formula & system & functional & remark & result \\
\hline
substitutional titanium (Ti_Zn) with additional hydrogen near the a-Al₂O₃/a-InGaZn₄O₇ heterointerface & 2.3 Å from interface 1 on the amorphous InGaZn₄O₇ side & r2SCAN & one site in one model; this method missed its lab check & O-H bond distance, charge state +3 0.968 Å; harmonic O-H stretch wavenumber, charge state +3 3715 cm⁻¹; fundamental O-H stretch frequency (anharmonic), charge state +3 3534 cm⁻¹; harmonic O–D stretching frequency, charge state +3 2704 cm⁻¹; anharmonic O-D stretching frequency, charge state +3 2608 cm⁻¹ \\
complex of one indium vacancy and 3 hydrogen atoms near the a-HfO₂/a-In₃GaZn₂O₈ interface & 3.2 Å from interface 1 on the amorphous In₃GaZn₂O₈ side & r2SCAN & one site in one model; this method missed its lab check & O-H bond distance, charge state 0 0.974 Å; harmonic O-H stretch wavenumber, charge state 0 3601 cm⁻¹; fundamental O-H stretch frequency (anharmonic), charge state 0 3392 cm⁻¹; harmonic O–D stretching frequency, charge state 0 2622 cm⁻¹; anharmonic O-D stretching frequency, charge state 0 2511 cm⁻¹ \\
substitutional silicon (Si_Ga) with additional hydrogen near the a-HfO₂/a-InGa₃Zn₂O₈ heterointerface & 3.0 Å from interface 1 on the amorphous InGa₃Zn₂O₈ side & r2SCAN & one site in one model; this method missed its lab check & O-H bond distance, charge state +2 0.969 Å; harmonic O-H stretch wavenumber, charge state +2 3706 cm⁻¹; fundamental O-H stretch frequency (anharmonic), charge state +2 3534 cm⁻¹; harmonic O–D stretching frequency, charge state +2 2698 cm⁻¹; anharmonic O-D stretching frequency, charge state +2 2606 cm⁻¹ \\
an O vacancy with added 2 H near the interface of amorphous HfO2 on amorphous In2O3 & 1.3 Å into the amorphous In2O3 from interface 1 & r2SCAN & one site in one model; the passivant doesn't stay bonded at the defect; this method missed its lab check & O-H bond distance, charge state +4 1.008 Å; harmonic O-H stretch wavenumber, charge state +4 2794 cm⁻¹; fundamental O-H stretch frequency (anharmonic), charge state +4 2307 cm⁻¹; harmonic O–D stretching frequency, charge state +4 2034 cm⁻¹; anharmonic O-D stretching frequency, charge state +4 1775 cm⁻¹ \\
near-interface O vacancy with incorporated NH in model 2 of the a-SiO₂/a-InGaZnO₄ stack & 2.3 Å from interface 1 on the amorphous InGaZnO₄ side & r2SCAN & one site in one model; the passivant doesn't stay bonded at the defect; this method missed its lab check & O-H bond distance, charge state +3 0.967 Å; harmonic O-H stretch wavenumber, charge state +3 3695 cm⁻¹; fundamental O-H stretch frequency (anharmonic), charge state +3 3506 cm⁻¹; harmonic O–D stretching frequency, charge state +3 2690 cm⁻¹; anharmonic O-D stretching frequency, charge state +3 2589 cm⁻¹ \\
O dangling bond (backed by three Hf) with added H near the interface of amorphous HfO2 on monolayer MoS2 & 2.0 Å from interface 1 on the amorphous HfO₂ side & r2SCAN+rVV10 & one site in one model; this method missed its lab check & O-H bond distance, charge state 0 0.973 Å; harmonic O-H stretch wavenumber, charge state 0 3634 cm⁻¹; fundamental O-H stretch frequency (anharmonic), charge state 0 3445 cm⁻¹; harmonic O–D stretching frequency, charge state 0 2646 cm⁻¹; anharmonic O-D stretching frequency, charge state 0 2545 cm⁻¹ \\
O vacancy with added 2 H near the interface of HfO2 on Si(001) & 0.3 Å into the amorphous HfO2 from interface 1, the upper (001) face of Si against HfO2 & r2SCAN & one site in one model; the passivant doesn't stay bonded at the defect; its depth differs with its charge; this method missed its lab check & O-H bond distance, charge state +2 0.970 Å; harmonic O-H stretch wavenumber, charge state +2 3628 cm⁻¹; fundamental O-H stretch frequency (anharmonic), charge state +2 3409 cm⁻¹; harmonic O–D stretching frequency, charge state +2 2641 cm⁻¹; anharmonic O-D stretching frequency, charge state +2 2525 cm⁻¹ \\